First-principles data

compound, system, method, remark, "Ga 1s binding energy shift in the initial-state approximation, relative to the Ga mean in the pristine film [eV]", initial-state Ga 1s core-level binding energy shift relative to the same atom in the defect-free structure [eV]
amorphous phase of InGaZnO₄ (3 K/ps quench), "Ga atom (bonded to 4 O; 3.48 Å from the defect) at interstitial H (charge +1; as a hydroxyl; nearest metals Zn at 2.3 Å, Ga at 2.4 Å, In at 2.5 Å, In at 2.8 Å and Zn at 3.0 Å)", r2SCAN, "not checked against measurements; a learned potential made the glass; includes a lasting rearrangement of the glass; without the cell's charged background, about 0.2 eV higher per unit of positive charge; with the core hole its sign may differ", -0.39, -0.03